Calculated properties

Al4Sb3As (space group P-43m), Re on Al's site, an ordered alloy, with the pure elements as reservoirs / r2SCAN+rVV10 with HSE06 band edges (remark: not checked against measurements) / formation energy for EF in the middle of the band gap: 3.91 eV / most stable charge state with the Fermi level at midgap: 0.00 e
clean Pt(111), ordered monolayer of the thiol C11H24OS (R-SH → RS* + ½ H2, R = 11-hydroxyundecyl), coverage 5 molecules nm⁻², 1 per surface cell / r2SCAN+rVV10 on rev-vdW-DF2 geometries (remark: not checked against measurements) / average reaction energy per adsorbate (uncoated surface and gas as reference, negative = favourable): -2.53 eV / φ (uncoated substrate): 5.84 eV